{"compound": "NTiZr", "space_group": "Imma", "method": "PBEsol with the coupling to phonons", "Sommerfeld coefficient γ [mJ/(mol K²)]": 3.93}
{"compound": "Ge3PdSr", "space_group": "I4mm", "method": "PBEsol with the coupling to phonons", "Sommerfeld coefficient γ [mJ/(mol K²)]": 5.52}